According to PBEsol+D3(BJ)-ATM, Al2Te5 (space group #87) has a highest zone-centre vibration of the computed cell of 341.3 cm⁻¹.
According to DFT (PBEsol), ZnHgMgTe3 (space group #3) has a highest zone-centre vibration of the computed cell of 265.4 cm⁻¹.
At the PET-OMat-S (machine-learned potential) level, SnRh2Nb (space group #139) shows a highest zone-centre vibration of the computed cell of 237.2 cm⁻¹.
At the DFT (PBEsol) level, ScLiSTe (space group #156) shows a highest zone-centre vibration of the computed cell of 395.9 cm⁻¹.
According to GFN1-xTB (tight binding), ordered Sn0.875Ge0.125 (space group #121) (remark: doubtful) has a highest zone-centre vibration of the computed cell of 261.7 cm⁻¹ and an energy of mixing from Sn and Ge in the I41/amd structure of -286.0 meV/atom.
At the HSE06 hybrid DFT level, RbCrTe2 (space group R3m) shows a highest zone-centre vibration of the computed cell of 230.1 cm⁻¹ and a largest spin moment on one atom of 3.508 μB.
According to r2SCAN+rVV10, SrGe2Cl6 (space group #12) has a highest zone-centre vibration of the computed cell of 263.0 cm⁻¹.
According to PET-OMAD-S+D3(BJ) (machine-learned potential), K2TeBr4I2 (space group #139) has a highest zone-centre vibration of the computed cell of 204.3 cm⁻¹.
According to PET-OMAD-S (machine-learned potential), Ca7Be (space group P-6m2) has a highest zone-centre vibration of the computed cell of 194.2 cm⁻¹.
At the PET-OMat-S (machine-learned potential) level, Cs2Na3LiAsP (space group Pm) shows a highest zone-centre vibration of the computed cell of 287.1 cm⁻¹ and an energy of mixing from Cs2Na3LiAs2 and Cs2Na3LiP2 in the Pm structure of 2.804 meV/atom.
According to DFT-LDA, Y2AsN (space group #123) has a highest zone-centre vibration of the computed cell of 304.4 cm⁻¹.
According to HSE06 hybrid DFT, BaAgBiSeS2 (space group Pm) has a highest zone-centre vibration of the computed cell of 244.8 cm⁻¹ and an energy of mixing from BaAgBiSe3 and BaAgBiS3 in the P21/m structure of 12.16 meV/atom.
According to rVV10, SbPSSe2 (space group #8) has a highest zone-centre vibration of the computed cell of 340.5 cm⁻¹.
At the PET-OMat-S (machine-learned potential) level, GaZn2Eu3 (space group #123) shows a highest zone-centre vibration of the computed cell of 114.6 cm⁻¹.
At the SevenNet-0 (machine-learned potential) level, ilmenite-type ZnGeO3 shows a highest zone-centre vibration of the computed cell of 652.7 cm⁻¹.
At the PET-MAD-S 1.6 (machine-learned potential) level, GaNb5 (space group #10) shows a highest zone-centre vibration of the computed cell of 230.8 cm⁻¹.
At the rVV10 level, 1T-PtS2 shows a highest zone-centre vibration of the computed cell of 335.0 cm⁻¹.
According to PET-OMat-S (machine-learned potential), GaSc3Si2 (space group #71) has a highest zone-centre vibration of the computed cell of 319.3 cm⁻¹.
At the r2SCAN meta-GGA level, HgCd2Se3 (space group Cc) shows a highest zone-centre vibration of the computed cell of 187.4 cm⁻¹.
At the r2SCAN meta-GGA level, Cd2ZnSe2Te (space group I-4m2) shows a highest zone-centre vibration of the computed cell of 192.3 cm⁻¹.
According to PET-OMat-S (machine-learned potential), ordered Sn0.25Si0.125Ge0.625 (space group #8) has a highest zone-centre vibration of the computed cell of 336.7 cm⁻¹ and an energy of mixing from SnSi3 and SnGe3 in the Imm2 structure of 11.75 meV/atom.
According to PET-OMat-S (machine-learned potential), SrCaPt3Cu (space group R3m) has a highest zone-centre vibration of the computed cell of 208.7 cm⁻¹ and an energy of mixing from Ca2Pt3Cu and Sr2Pt3Cu in the R-3m structure of 8.493 meV/atom.
At the r2SCAN meta-GGA level, Rb3Cr3Se2S4 (space group P1) shows a highest zone-centre vibration of the computed cell of 316.8 cm⁻¹, a largest spin moment on one atom of 3.021 μB and an energy of mixing from RbCrSe2 and RbCrS2 in the R3m structure of 9.044 meV/atom.
At the PET-OMat-S (machine-learned potential) level, Co3Pd2 (space group #139) shows a highest zone-centre vibration of the computed cell of 238.3 cm⁻¹.